DFT results

We ran r2SCAN meta-GGA on the (11-21) facet of Ba$_{3}$Pd$_{2}$Tl (P-3m1) and found that its surface formation energy is 0.4 J/m2.

We ran r2SCAN+rVV10 on the (401) facet of CaN (C2/m) and found that its surface formation energy is 0.9 J/m2.

When the (10-10) facet of HfPt$_{3}$ (P6$_{3}$/mmc) is calculated with r2SCAN meta-GGA, the surface formation energy is 2.0 J/m2.

When the (110) facet of Sc$_{2}$BC$_{2}$ (I4/mmm) is calculated with r2SCAN meta-GGA, the surface formation energy is 1.3 J/m2.

When the (110) surface of RhBe (Pm-3m) is calculated with DFT (PBE), the surface formation energy is 2.3 J/m2.

When the (001) surface of Cs2Ni3RhAs4 (P-4m2) (another cut, no spin) is calculated with DFT (PBE), the surface formation energy is 0.4 J/m2.

When the (001) facet of MoS$_{3}$Cl (C2) is calculated with r2SCAN+D4, the surface formation energy is 0.1 J/m2.

When the (103) surface of Pt2Cu (I4/mmm) is calculated with DFT (PBE), the surface formation energy is 1.5 J/m2.

When the (001) facet of ordered PtCd$_{0.5}$Zn$_{0.5}$ (P4/mmm) is calculated with DFT (PBE), the surface formation energy is 1.3 J/m2.

We ran DFT (PBE) on the (100) facet of CuZn$_{3}$Te$_{4}$ (Pmn2$_{1}$) and found that its surface formation energy is 0.2 J/m2.

We ran r2SCAN+rVV10 on the (10-13) facet of SrPdAs (P6$_{3}$/mmc) and found that its surface formation energy is 1.1 J/m2.

We ran r2SCAN+rVV10 on the (001) facet of BaSrSb (I4/mmm) and found that its surface formation energy is 0.4 J/m2.